Computed values

Crystal  Symmetry  Case  Method  Difference between the direct and fundamental band gaps (G0W0 from r2SCAN) [eV]
LaLuSe3  Cmcm  start: r²SCAN  G0W0 from r²SCAN  0.42